{"formula": "perovskite CaTiO3 with 2 Bi for Ca and 1 Ca vacancy in 8 formula units", "case": "lowest arrangement found, stress-free, space group Pm", "xc": "r²SCAN+rVV10", "remark": "not checked against measurements", "maximum O displacement from the ideal position [Å]": 0.48}